## La₂PtO₂ (I4/mmm, tetragonal), (001) surface, outermost layer half a plane of Pt, subsurface La
DFT-r2SCAN results
γ_surf: 0.85 J/m²